DFT results

HSE06 hybrid DFT predicts that the (010) surface of Rb4Au2O in C2/m (6.5 Å film) has a calculated bandgap of 1.97 eV.
HSE06 hybrid DFT gives IrAl2 in P-62m a calculated bandgap of 0.00 eV.
DFT (PBEsol) gives TcCsF<sub>6</sub> in R-3m, no. 166 a calculated bandgap of 0.00 eV.
HSE06 hybrid DFT predicts that Ag<sub>3</sub>CuP<sub>4</sub>Se<sub>4</sub> in Pm, no. 6 has a calculated bandgap of 0.00 eV.